orthorhombic (Pca2_1) ZrO2(001) ferroelectric capacitor with Mo(110) electrodes at zero bias, 8 cation planes thick, bcc Mo strained to fit the film, abrupt single-domain model, polarization counted from cubic fluorite, with 1/2 O added for each outermost cation at its top interface
functional: r2SCAN+rVV10
remark: not checked against measurements; such voltages were far off in lab checks, mostly with the wrong sign
Vbi at D = 0 (top electron barrier minus bottom): -0.11 V